When tetragonal NbTiH4 (P4/mmm) is calculated with PBEsol, the bulk modulus B0 is 170 GPa.

We ran PBEsol on AlB2-type YB2 (P6/mmm) and found that its bulk modulus B0 is 173 GPa.